DFT results

When Sn at the coincidence interface of Ir(111) with cubic (3C) SiC(111) terminated by Si (solute occupying the most compressed Ir site, one per 0.77 nm², surface cells matched 4:3, rotated by 30°, SiC strained 1.9% and 1.9%) is calculated with DFT-r2SCAN (remark: not checked against measurements; an idealized interface, with no sites tried inside the SiC), the solute segregation energy, referenced to a substitutional site in bulk Ir (negative values favour segregation) is -0.08 eV.
We ran DFT-r2SCAN on Cu at the fcc Ir Σ9 (114)[1-10] symmetric tilt GB (Ir substitutional site, 2.7 Å off the boundary plane, 1 solute/1.25 nm²) (remark: this method missed its lab check) and found that its solute segregation energy, referenced to a substitutional site in bulk Ir (negative values favour segregation) is -0.42 eV.